First-principles data

r²SCAN gives an indium substitutional on gallium (next to 2 As and 2 P) in ordered GaP$_{0.4}$As$_{0.4}$Sb$_{0.2}$ (C2, no. 5) (1-in-15 replacement) an a of 12.72 Å, a lattice constant b of 5.702 Å, a unit cell dimension c of 8.995 Å, a ⟨d⟩ from the doped site to its 4 NNs of 2.579 Å and a relative variation of the volume per atom of 1.606 %.